Computed values

rVV10 run on HfZrTaSe6 (P3m1), Te substituting for Se (site 2 of 6), 1 in 24 finished: density of states within about 0.4 eV of the Fermi energy = 0.320 states/eV per atom
DFT-r2SCAN run on AsHf(001) slab (Cmcm), t_film = 17.5 Å finished: specific surface energy = 1.82 J m-2